{"compound": "Ti₆AlSb", "space_group": "Pm3̄, no. 200", "method": "r²SCAN", "volume per atom [Å³ per atom]": 17.6}
{"compound": "Cs₃TeO₄I", "space_group": "P3m1, no. 156", "method": "r²SCAN", "volume per atom [Å³ per atom]": 34.3}